DFT results

* low-density amorphous InGaZnO4 (4.75 g/cm³), O atom (bonded to 2 In and 2 Zn at 1.90 to 2.20 Å), melt-quench model no. 3, without defects: LAK on r2SCAN geometries (remark: such values missed their lab check; a learned potential made the glass) ¹⁷O QCC (C_Q) 1.53 MHz